{"formula": "amorphous In-Ga-Zn oxide (In:Ga:Zn = 1:2:1)", "case": "Ga atom (bonded to 5 O; 3.15 Å from the defect) at an O vacancy with one H 2.4 Å away (charge -1; as H on metal; the missing O was bonded to 3 Ga; the metals nearest to the vacant site are Ga at 1.4 Å, Zn at 2.0 Å, Ga at 2.3 Å, Zn at 3.0 Å and Ga at 3.2 Å)", "xc": "HSE06 on r²SCAN geometries", "remark": "such values missed their lab check; a learned potential made the glass; metals trap two of the electrons, and in HSE06 such forms are almost never as stable as charge +1", "quadrupole coupling C_Q of ⁷¹Ga [MHz]": 27.6}
{"formula": "aqueous PAA + HF oxidation of the Ge–Si bond of GeH3–SiH3, a SiGe cluster model", "case": "one-step oxidation mechanism, with 3 additional explicit waters, etchant as a preformed complex at 1 M", "xc": "ωB97M-V/C-PCM//B3LYP-D4", "remark": "this method missed its lab check", "Gibbs energy of the reactant complex relative to the separated reactants (25 °C) [kJ/mol]": 35.2, "Gibbs energy of the transition state relative to the separated reactants (Ge-O forms, Si-O forms, Ge-Si breaks, O-O breaks and H transfer, 25 °C) [kJ/mol]": 132.5, "Gibbs energy of the product complex relative to the separated reactants (25 °C) [kJ/mol]": -405.6}
{"formula": "SiMe3Cl adsorbed on fluorinated wurtzite ZnO(0001), with 5.6 bridging F per nm²", "case": "coverage 0.92 per nm², reacted: split into SiC3H9F (with F from the surface, unbound) and Cl (on Zn), 1 Si-Cl bond opened", "xc": "HSE06-D3//r²SCAN+rVV10", "remark": "not checked against measurements; the slab has an unscreened polarization field; other products may be lower", "reactive adsorption energy from the gas (negative if exothermic) [eV]": -2.03}
{"formula": "gas-phase ligand exchange between SiF3CH3 and Al(CH3)3 to form SiF2(CH3)2 and Al(CH3)2F", "xc": "transition-state theory with Eckart tunneling on CCSD(T)//ωB97X-D3(BJ)", "remark": "not checked against measurements", "log10 of the rate constant in cm³ molecule⁻¹ s⁻¹ (100 °C, high-pressure limit)": -24.0, "log10 of the rate constant in cm³ molecule⁻¹ s⁻¹ (200 °C, high-pressure limit)": -22.2, "log10 of the rate constant in cm³ molecule⁻¹ s⁻¹ (300 °C, high-pressure limit)": -20.9, "log10 of the rate constant in cm³ molecule⁻¹ s⁻¹ (400 °C, high-pressure limit)": -20.0}
{"formula": "bare m-HfO2(-111)", "case": "reaction AlMe2Cl → AlMeCl* + Me* (dissociative adsorption), 1.31 nm² supercell", "xc": "transition-state theory on RPBE//r²SCAN+rVV10", "remark": "r2SCAN+rVV10 missed its lab check on barriers; a higher saddle may lie on the way; other bonds change too", "log10 of the rate constant of crossing the barrier in s⁻¹ (from the adsorbed state, 100 °C)": 1.3, "log10 of the rate constant of crossing the barrier in s⁻¹ (from the adsorbed state, 200 °C)": 3.7, "log10 of the rate constant of crossing the barrier in s⁻¹ (from the adsorbed state, 300 °C)": 5.3, "log10 of the rate constant of crossing the barrier in s⁻¹ (from the adsorbed state, 400 °C)": 6.4}
{"formula": "ZrSiO4", "sg": "#141", "case": "defect pair of a zirconium vacancy and silicon-site phosphorus, charge 0, spin 1/2, about C1 symmetry, nucleus: Si with 4 O at 1.63 Å, 3.46 Å from the atom with the most spin", "xc": "PBEsol on HSE06 geometries", "remark": "this charge is never the stable one; the isotropic part lacks core polarization", "isotropic ²⁹Si hyperfine coupling a [MHz]": 1.68, "axial ²⁹Si hyperfine coupling b (A∥ = a + 2b) [MHz]": -0.29}
{"formula": "β-Si3N4(10-10) with surface densities of 4.5 nm⁻² for NH2 and 4.5 nm⁻² for NH", "case": "band of the rock of NH2 bonded to Si (the higher in wavenumber of 2 such; one mode per cell) at the reacting site after the step N-H* + Hf(NMe2)4 → N-Hf(NMe2)3* + HNMe2, cell area 1.3 nm²", "xc": "r²SCAN+rVV10", "remark": "not checked against measurements; the product may have lower forms", "infrared intensity (per cell, field normal to the surface) [km/mol]": 0.1}
{"formula": "B at the Σ3 (112)[1-10] symmetric tilt grain boundary (coherent twin) in bcc W", "case": "interstitial, 8.13 solute atoms per nm²", "xc": "r2SCAN", "shortest B-W distance [Å]": 2.10, "Bader charge of the B solute [e]": -1.19, "expansion normal to the boundary, relative to the clean one [Å]": 0.39}
{"formula": "amorphous multicomponent oxide with In, Ga and Zn cations in a mole ratio of 3:2:1", "case": "O atom (bonded to 3 In and 1 Ga; 3.98 Å from the defect) at an O vacancy with one H 6.8 Å away (charge +1; as H on metal; the missing O was bonded to 2 In, 1 Ga and 1 Zn; the metals nearest to the vacant site are Zn at 1.9 Å, In at 1.9 Å, Ga at 2.3 Å, In at 2.5 Å and In at 3.4 Å)", "xc": "r2SCAN", "remark": "not checked against measurements; a learned potential made the glass; includes a lasting rearrangement of the glass; without the cell's charged background, about 0.2 eV higher per unit of positive charge; with the core hole its sign may differ", "initial-state O 1s binding-energy shift (relative to its element's mean in the defect-free film) [eV]": -0.06, "initial-state O 1s binding-energy shift (relative to the same atom without the defect) [eV]": -0.17}
{"formula": "wurtzite Zn0.67Mg0.33O(0001) film sandwiched between N-terminated VN(111) electrodes under short-circuit conditions", "case": "tFE = 8 cation layers, ordered alloy (minority-cation zigzag chains), B1-VN strained to match the FE, single domain, abrupt electrode/FE interfaces", "xc": "RPBE on r²SCAN+rVV10 geometries", "remark": "the same calculation in HSE06 missed its lab check; an electrode reconstructed; a band edge may be pinned at the Fermi level", "electron barrier (interface that the polarization points away from) [eV]": 0.25, "electron barrier (interface that the polarization points toward) [eV]": 0.65, "hole barrier (interface that the polarization points away from) [eV]": 1.58, "hole barrier (interface that the polarization points toward) [eV]": 1.18}
{"formula": "rhombohedral BaTiO3", "sg": "R3m", "case": "interstitial N", "xc": "r2SCAN", "Bader charge of the N atom (defect charge +5) [e]": 0.83, "Bader charge of the N atom (defect charge +3) [e]": 0.42, "Bader charge of the N atom (defect charge +2) [e]": 0.13, "Bader charge of the N atom (defect charge 0) [e]": -0.49, "Bader charge of the N atom (defect charge -1) [e]": -0.80}
{"formula": "interstitial O in amorphous Ga-Zn-O with an Ga/Zn atomic ratio of 5/1", "case": "site hosting a peroxide anion at net defect charge 0, cation–O distances 1.98 Å (Ga) and 2.02 Å (Zn) for one atom, 1.89 Å (Ga) and 2.06 Å (Zn) for the other", "xc": "r2SCAN", "remark": "a learned potential made the glass; not checked against measurements, and a related check on crystals missed; a single hole may be bound too weakly; one site in one model; includes a lasting rearrangement of the glass", "transition level below conduction band (0/-1) [eV]": 1.15, "transition level above valence band (0/-1) [eV]": 1.08}
{"formula": "first-order saddle point on the gas-phase protolysis pathway from AlH(CH3)2 + CH3SH to Al(CH3S)(CH3)2 + H2", "case": "on the S = 0 spin surface", "xc": "ωB97X-D3(BJ)", "H-H distance (forming bond) [Å]": 1.15, "H-H Mayer bond order (forming bond)": 0.29}
{"formula": "the gas-phase abstraction Ir(EtCp)(CO)2 + H → Ir(cyclo[C(CHCH3)CHCHCHCH])(CO)2 + H2", "xc": "PBE0-D3(BJ)//ωB97X-D3(BJ)", "remark": "the same calculation in ωB97M-V missed its lab check on transition metals' reaction enthalpies", "reaction enthalpy at 298 K [kJ/mol]": -61.8}
{"formula": "the reaction Ni(CH2CHCH2)2* → Ni(CH2CHCH2)(CH2CHCH)* + H* on Ni/Si-terminated NiSi(111) precovered with 7.8 Ni per nm²", "case": "1.16 nm² cell", "xc": "rev-vdW-DF2", "remark": "the barrier may be far too high, as the path may not begin at the reactant's lowest pose; a lower path, on which other bonds change too, may exist", "C-H distance in the transition state (breaking bond) [Å]": 1.80, "magnitude of the transition state's imaginary frequency (rigid slab) [cm-1]": 712, "net Bader charge on the adsorbate in the transition state [e]": -0.73, "zero-point correction to the forward barrier [eV]": -0.18}
{"formula": "3C-SiC", "sg": "#216", "case": "defect pair of interstitial hydrogen and a silicon vacancy, most stable geometry for each charge state", "xc": "r2SCAN", "remark": "the spin is unsure; not checked against measurements", "lowest principal value of the elastic dipole (positive if it expands the crystal) (charge 0) [eV]": 3.7, "middle principal value of the elastic dipole (positive if it expands the crystal) (charge 0) [eV]": 5.7, "highest principal value of the elastic dipole (positive if it expands the crystal) (charge 0) [eV]": 6.7}
{"formula": "GaAl3P4", "sg": "P-43m", "case": "Be on Ga's site, an ordered alloy, in the growth that favours it most, with chemical potentials relative to the elements of -0.23 eV for Be and -0.56 eV for Ga", "xc": "r²SCAN with HSE06 band edges + a hydrogenic model with r²SCAN's band mass", "remark": "not checked against measurements", "formation energy with Fermi level at valence band top (charge 0) [eV]": 1.35}
{"formula": "Au", "sg": "#225", "case": "under uniaxial tension along [111], all other stress components relaxed", "xc": "r2SCAN", "remark": "past the first instability in r2SCAN", "transverse strain (perpendicular to the load and to [1-10], at 5% tensile strain) [%]": -1.8}
{"formula": "a-Ga-Zn-O (cation ratio Ga:Zn = 1:1)", "case": "Ga atom (bonded to 4 O; 2.38 Å from the defect) at interstitial H (charge +1; as a hydroxyl; nearest metals Ga at 2.4 Å, Ga at 2.5 Å, Zn at 2.8 Å, Zn at 2.8 Å and Ga at 3.0 Å)", "xc": "r2SCAN", "remark": "such values missed their lab check; a learned potential made the glass; the sign means little, as η is near 1", "quadrupole coupling C_Q of ⁷¹Ga [MHz]": 8.6, "field-gradient asymmetry η": 0.98}
{"formula": "In 3-atom cluster supported on TiN(111) with a complete F layer occupying the next layer of N sites", "case": "lowest-energy 3D or upright configuration", "xc": "r²SCAN+rVV10", "remark": "an idealized termination", "shortest In-In distance within the cluster [Å]": 2.92, "shortest distance to a surface F atom [Å]": 2.95, "net Bader charge on the cluster [e]": 0.35, "net Hirshfeld spin moment on the cluster [μB]": 2.6, "adhesion energy against the free cluster frozen in this shape (positive if bound) [eV]": 0.45}
{"formula": "gaseous GaMe2I", "case": "name: iododimethylgallium", "xc": "binary-encounter-Bethe (BEB) theory on G0W0 levels//ωB97X-D3(BJ)", "remark": "this method missed its lab check", "peak total electron-impact ionization cross section [Å²]": 15.2}
{"formula": "amorphous La2Si2O7", "case": "reaction La-O + CH3OH → La-OCH3 + H-O of one molecule with one La-O bond, at one 2.64 Å bond picked as typical, with the attacked La bonded to 8 O, and the leaving O to 1 Si and 3 La at angles of 94°, 98° and 113° to the bond", "xc": "rev-vdW-DF2 on r²SCAN+rVV10 geometries", "remark": "not checked against measurements; a learned potential made the glass; other bonds change too; the search is unsure in glasses with a metal", "energy of the molecule beside the bond before it reacts (relative to the free gas and the empty glass) [eV]": 0.99}
{"formula": "Ru(acac)3 adsorbed on hydroxylated anatase TiO2(001), with 4.7 terminal OH per nm²", "case": "undissociated, 0.39 molecules/nm²", "xc": "r²SCAN+rVV10", "remark": "the gap nearly closes, so it's sensitive to the cell and method; the real surface's reconstruction is left out", "deformation energy of the surface [eV]": 0.27, "deformation energy of the adsorbate [eV]": 0.17, "interaction energy of the deformed adsorbate and surface [eV]": -1.84, "nonlocal dispersion term of the adsorption energy [eV]": -0.60}
{"formula": "cubic CdTe", "case": "tellurium-site iodine, most stable geometry for each charge state", "xc": "HSE06", "remark": "not checked against measurements", "isotropic principal value of the elastic dipole (positive if it expands the crystal) (charge +1, Fermi level at the valence band top) [eV]": 3.7}